{"compound": "the reaction SiF3I* → SiF3* + I* on Ni-terminated δ-Ni2Si(100) (axes b < a < c)", "method": "harmonic transition-state theory on RPBE//rev-vdW-DF2", "remark": "DFT didn't follow the whole path", "log10 kf(200 °C) in s⁻¹": 7.6, "log10 kf(300 °C) in s⁻¹": 8.4, "log10 kf(400 °C) in s⁻¹": 9.0, "log10 of the backward rate constant in site⁻¹ s⁻¹ at 300 °C and unit coverages": -2.7, "log10 of the reaction probability per incident gas molecule at 300 °C": -7.5}
{"compound": "Ge–F bond cleavage in [GeF4–F]⁻ via acid hydrolysis with aqueous H3O⁺", "system": "3 further explicit waters, etchant at 1 mol/L, associative path", "method": "r2SCAN-D4/SMD//B3LYP-D4", "remark": "this method missed its lab check; a structure keeps a stray imaginary mode", "ΔG of TS1 for Ge-O bond formation at 25 °C with respect to the separate reactants [kJ mol⁻¹]": 27.1}
{"compound": "HCl adsorbed on fluorinated hexagonal La2O3(0001), with 15.0 F per nm²", "system": "coverage 0.83 per nm², intact", "method": "HSE06-D3//r2SCAN+rVV10", "remark": "not checked against measurements; one of several forms of this termination; the surface is metastable, as it has a lower form; at best metastable, as a reacted form is lower in r2SCAN+rVV10", "adsorption energy (negative if bound) [eV]": -0.42}
{"compound": "the reaction H2* → 2 H* on Mo(110) precovered with 10.7 H per nm²", "system": "1.12 nm² cell", "method": "rev-vdW-DF2", "length of the breaking H-H bond at the TS [Å]": 1.04, "imaginary frequency of the transition state (magnitude, rigid slab) [cm-1]": 416, "net atomic Bader charges summed over the adsorbate in the transition state [e]": -0.29, "ZPE difference between transition state and initial state [eV]": -0.07}
{"compound": "cubic Li2PdGa", "space_group": "#216", "method": "PBEsol + Boltzmann transport with electron-phonon scattering", "remark": "the same calculation in r2SCAN missed its lab check", "intrinsic (phonon-limited) resistivity ρ at 295 K [uOhm cm]": 8.27, "λ_mfp at 295 K, from ρλ/ρe-ph [nm]": 9.88}
{"compound": "surface decomposition of Si3H8* to SiH3SiH2SiH2* + H* on the Si termination of CoSi2(111)", "method": "harmonic transition-state theory on rev-vdW-DF2", "remark": "this method missed its lab check on barriers; an adsorbed state has a lower form, perhaps behind a barrier; the saddle is mainly another motion than the bond's breaking", "log10 kf(200 °C) in s⁻¹": 9.5, "log10 kf(300 °C) in s⁻¹": 10.0, "log10 kf(400 °C) in s⁻¹": 10.4}
{"compound": "clean (0001) surface of cobalt", "system": "tricarbonyl(trimethylenemethane)ruthenium adsorbed on a full inhibitor layer of acetic acid (bound by AcOH → C2H3O2* + ½ H2; 6.8 per nm²), 1.47 nm² cell", "method": "rev-vdW-DF2//r2SCAN+rVV10", "remark": "not checked against measurements", "energy of molecular adsorption, with negative values meaning bound [eV]": -0.42}
{"compound": "gas-phase dissociative ionization e⁻ + MoCp → Mo + Cp⁺ + 2 e⁻", "method": "CCSD(T)//ωB97X-D3(BJ)", "remark": "not checked against measurements", "minimum energy thermochemically required for the reaction at 0 K [eV]": 10.75}
{"compound": "CBr3 + H⁻ channel of DEA to gaseous CHBr3", "method": "ωB97M-V//ωB97X-D3(BJ)", "remark": "not checked against measurements", "minimum energy thermochemically required for the reaction at 0 K [eV]": 3.22}
{"compound": "PSG with a 1:8 P:Si atomic ratio (modeled as Si32P4O74)", "system": "reaction P=O + NH3 → P(NH2)-OH of one molecule with one P=O bond, at one 1.45 Å bond picked for a low transition state and for a low product, with the attacked P bonded to 4 O, and the double bond's O to 1 P", "method": "transition-state theory on r2SCAN+rVV10", "remark": "not checked against measurements; the glass is a bond-switching model; other bonds change too; no tunnelling or back reaction", "log₁₀ k_eff (effective rate per bond in s⁻¹, equilibrium with 1 bar gas, 400 °C)": -4.4, "log₁₀ k_eff (effective rate per bond in s⁻¹, equilibrium with 1 bar gas, 900 °C)": -0.3}
{"compound": "orthorhombic PZO (PbZrO3)", "space_group": "#55", "system": "substitutional Mg impurity at the Pb site, on the 4g site with 4 O neighbours at a mean 2.50 Å", "method": "DD-RSH-CAM", "highest thermodynamically stable charge state [e]": 2, "lowest stable defect charge state [e]": -2}
{"compound": "hexagonal titanium silicon carbide (Ti3SiC2)", "space_group": "#194", "system": "Cu diffusion via vacancies, on Si's site, paired with a vacancy of Si", "method": "RPBE on r2SCAN geometries", "remark": "not checked against measurements; activation energies built on it missed their lab check", "barrier to migration parallel to the (001) plane [eV]": 0.77, "maximum saddle-point energy of the dopant-moving jumps, with the lowest dopant–vacancy pair as zero [eV]": 0.47}